| Compound | Space group | Case | Method | Remark | Result | experiment |
|---|---|---|---|---|---|---|
| GaVC2 | P63mc | - | HSE06 | - | theoretical energy gap 0.96 eV | - |
| La4Ti3O12 | R-3 | neutral La vacancy (6-fold site), 38-atom cell, from the pure elements | SevenNet-0+D3(BJ) (machine-learned potential) | - | E_f 12.82 eV | - |
| Li4ZnCdCl8 | F-43m | - | PBEsol | - | mean electronic dielectric constant ε_∞ 3.232; zero-frequency electronic refractive index (directional average) 1.798; birefringence n_∥ − n_⊥ relative to the optic axis 0.000 | - |
| Co10AgPd3 | Pm | - | EAM (force field) | - | polycrystalline shear wave velocity 2.454 km/s; θ_D from elastic constants 353.3 K | - |
| HfTi2N3 | P-3m1 | (10-10) surface, 5.3 Å film | PBEsol | - | E_surf 3.00 J m-2 | - |
| GeSiO4 | P321 | - | PBEsol | - | cell volume per atom 16.8 Å3/atom | - |
| MnHfO3 | R3c | Mn-site Sb, 1-in-8 replacement | vdW-DF-cx | doubtful: the moment doesn't fit the electron count, so bands are partly filled on this k-mesh | net spin magnetization integrated over the cell 4.668 μB; max. atomic spin moment m_s 4.363 μB | - |
| InN | - | (110)-oriented film, ~11 Å thick, outermost In replaced by B | MS2 | - | ionization potential (IP) 6.12 eV | - |
| ZrMoTe8 | P422 | (100) surface, 6.5 Å film | PBE | doubtful: it includes the strain energy of another functional's geometry | E_surf 0.11 J m-2 | - |
| gamma-InSe | R3m | neutral Se vacancy (site 2 of 2), under -0.5% of biaxial strain in the (0001) plane, 28-atom cell | r2SCAN+D3(BJ) | - | theoretical widest DOS gap near the Fermi level E_F 0.842 eV; theoretical E_LUMO − E_HOMO 0.842 eV | undoped InSe (γ, R3m): band gap 1.25 eV (single crystal, 298 K, PL peak energy, exfoliated multilayer flake about 20 nm thick, photoluminescence) |
| SnZnS2 | R3m | sheet, 1 layer | GLLB-SC | - | orientationally averaged effective hole mass (harmonic average) 2.111 m0 | - |
| K2MgNiF6 | P4/mmm | - | r2SCAN+rVV10 | - | net magnetization 0.20 Bohr magnetons per atom | - |
| In6Ga2Te3Se5 | Pm | - | PBE+D3(BJ) | - | formation energy from the elements -0.39 eV per atom | - |
| Ge11C | P3m1 | neutral Ge vacancy (site 11 of 11), supercell of 36 atoms | PBE | - | average outward displacement of the defect's nearest neighbors -0.468 Å; max. displacement of host atoms 0.472 Å | - |
| zinc-blende GaN | F-43m | (110) face, 9.7-Å-thick slab | PBE | - | ionization potential (IP) 5.75 eV | GaN (P63mc): ionisation energy 7.5 eV (p-type; sum of electron affinity and band gap) |
| SnSe2O6 | Pa-3 | Sn-site Al, 1-in-4 replacement | PBE | - | net spin magnetization integrated over the cell 0.999 μB; max. atomic spin moment m_s 0.075 μB | - |
| Ti2NbCN2 | P-3m1 | (10-10) face, 10.6-Å-thick slab | PBE | - | E_surf 2.50 J m-2 | - |
| Ta2NbC3 | I4/mmm | neutral C vacancy (next to 1 Nb and 5 Ta), 30 atoms per supercell, pure elements as reference | SevenNet-0 (machine-learned potential) | - | E_f 0.62 eV | - |
| MgCdHgZnS4 | P3 | - | PBEsol | - | formation energy from the elements -0.73 eV per atom | - |
| PdRuSi | P-62m | - | LAK | - | net magnetization 0.27 Bohr magnetons per atom | - |
| Al2AsPO8 | I-4 | - | HSE06@PBE | - | theoretical energy gap 6.64 eV | - |
| MnFe6 | C2/m | - | PBE | doubtful | formation energy from the elements 0.10 eV per atom | - |
| MoSiC2 | P3m1 | - | PBEsol | - | average DOS within approximately ±0.4 eV of the Fermi level 0.429 states/eV per atom | - |
| PtCu6 | C2/m | (100) surface, 12.9 Å film | PBE | - | theoretical energy gap 0.00 eV | - |
| PdNiSi2 | Pmn21 | (100) surface, 6.8 Å film | PBE | - | E_surf 1.48 J m-2 | - |
| wurtzite ZnS | P63mc | (10-10) face, 13.1-Å-thick slab | WC | - | E_surf 0.55 J m-2 | - |
| Al2Cd | I4/mmm | (100) face, 6.1-Å-thick slab | PBEsol | - | theoretical energy gap 0.00 eV | - |
| Pt5NiSi3 | Amm2 | (010) face, 5.6-Å-thick slab | PBE | - | average DOS within approximately ±0.2 eV of the Fermi level 0.470 states/eV per atom | - |
| Sc2Al | P63/mmc | (11-20) face, 12.2-Å-thick slab | PBE | - | vacuum work function 3.74 eV | - |
| orthorhombic ZnSiN2 | Pna21 | (100) surface, 7.9 Å film | PET-OMat-S (machine-learned potential) | - | E_surf 1.82 J m-2 | - |
| ZrTi3S6O2 | Amm2 | - | PBEsol | doubtful: the cell and its end members may not have kept one structure | energy relative to the composition-weighted average of ZrTi3O8 and ZrTi3S8 in their Cmmm forms 80.66 meV/atom | - |
| InAl2As3 | P3m1 | neutral As vacancy (next to 3 Al and 1 In), 54-atom cell | LDA | doubtful: the moment doesn't fit the electron count, so bands are partly filled on this k-mesh | net spin magnetization integrated over the cell 0.750 μB; max. atomic spin moment m_s 0.148 μB | - |